DFT results

rhombohedral dibismuth tritelluride (space group R-3m, rhombohedral), Mn substituting for Bi (Mn_Bi)
functional: HSE06
remark: this charge state isn't settled
distance from the Mn atom to its nearest neighbour, Te (charge -1): 2.91 Å
displacement of the Mn atom from the lattice site (charge -1): 0.12 Å